Q: What does DFT (r2SCAN) give for tetragonal La4NiPd in P4/mcc, No. 124?
A: The absolute value of the nuclear quadrupole coupling constant of nickel is 1.62 MHz, the Ni NQR frequency ν_NQR (highest line) is 0.808 MHz, the electric field gradient Vzz at Pd is -3.20 ×10²¹ V/m², the ηQ(Pd) is 0.00, the absolute value of the nuclear quadrupole coupling constant of palladium is 51.0 MHz and the Pd NQR frequency ν_NQR (highest line) is 15.3 MHz.

Task: estimate the r2SCAN+rVV10 result for Cs2Sr2SbP in P4mm.
Answer: absolute value of the nuclear quadrupole coupling constant of antimony 76.0 MHz, Sb NQR frequency ν_NQR (highest line) 22.8 MHz, electric field gradient Vzz at P 0.87 ×10²¹ V/m² and ηQ(P) 0.00

Task: estimate the DFT (r2SCAN) result for NbAlB4 in P6/mmm.
Answer: absolute value of the nuclear quadrupole coupling constant of aluminum 2.96 MHz, Al NQR frequency ν_NQR (highest line) 0.887 MHz, electric field gradient Vzz at B 0.66 ×10²¹ V/m², ηQ(B) 0.00, absolute value of the nuclear quadrupole coupling constant of boron 0.646 MHz and B NQR frequency ν_NQR (highest line) 0.323 MHz

Q: What does r2SCAN+U give for monoclinic NH4VP2O7 in P2_1/c, No. 14?
A: The absolute value of the nuclear quadrupole coupling constant of vanadium is 10.6 MHz and the V NQR frequency ν_NQR (highest line) is 2.26 MHz.

Q: What does DFT (r2SCAN) give for KNa4CuO2Te in P4/mmm?
A: The absolute value of the nuclear quadrupole coupling constant of sodium is 6.21 MHz, the Na NQR frequency ν_NQR (highest line) is 3.11 MHz, the electric field gradient Vzz at Cu is -9.33 ×10²¹ V/m², the ηQ(Cu) is 0.00, the absolute value of the nuclear quadrupole coupling constant of copper is 49.6 MHz and the Cu NQR frequency ν_NQR (highest line) is 24.8 MHz.

Task: estimate the DFT (r2SCAN) result for tetragonal Sr2NiAgN in P4/mmm, No. 123.
Answer: absolute value of the nuclear quadrupole coupling constant of nitrogen 0.706 MHz and N NQR frequency ν_NQR (highest line) 0.530 MHz

Q: What does DFT (r2SCAN) give for monoclinic BaSc2F8 in C2, No. 5?
A: The absolute value of the nuclear quadrupole coupling constant of scandium is 9.57 MHz and the Sc NQR frequency ν_NQR (highest line) is 1.90 MHz.

Q: What does DFT (r2SCAN) give for rhombohedral CaScSe2 in R-3m, No. 166?
A: The absolute value of the nuclear quadrupole coupling constant of scandium is 1.39 MHz, the Sc NQR frequency ν_NQR (highest line) is 0.298 MHz, the electric field gradient Vzz at Se is -0.21 ×10²¹ V/m² and the ηQ(Se) is 0.00.

Q: What does r2SCAN+U give for La2CoPtO6 in R-3?
A: The absolute value of the nuclear quadrupole coupling constant of cobalt is 92.0 MHz, the Co NQR frequency ν_NQR (highest line) is 19.7 MHz, the electric field gradient Vzz at O is 11.4 ×10²¹ V/m², the ηQ(O) is 0.14, the absolute value of the nuclear quadrupole coupling constant of oxygen is 7.05 MHz and the O NQR frequency ν_NQR (highest line) is 2.11 MHz.

Task: estimate the r2SCAN+rVV10 result for monoclinic BiSbF8 in P2_1/m, No. 11.
Answer: absolute value of the nuclear quadrupole coupling constant of antimony 50.9 MHz and Sb NQR frequency ν_NQR (highest line) 15.0 MHz

Task: estimate the DFT (r2SCAN) result for Ti9ZnAl2 in P4/mmm.
Answer: absolute value of the nuclear quadrupole coupling constant of aluminum 0.788 MHz and Al NQR frequency ν_NQR (highest line) 0.236 MHz

Task: estimate the r2SCAN+rVV10 result for orthorhombic Cs2KGaP2 in Ibam, No. 72.
Answer: absolute value of the nuclear quadrupole coupling constant of potassium 6.14 MHz, K NQR frequency ν_NQR (highest line) 3.20 MHz, electric field gradient Vzz at Ga -1.15 ×10²¹ V/m², ηQ(Ga) 0.68, absolute value of the nuclear quadrupole coupling constant of gallium 4.74 MHz and Ga NQR frequency ν_NQR (highest line) 2.54 MHz